Janus PtSSe, P3m1 configuration, 100% heteroatomic pairs
functional: r²SCAN
remark: doubtful: it includes the strain energy of another functional's geometry
energy measured from that of the P3m1 ordering with an unlike-pair fraction of 60%: -2.339 meV/atom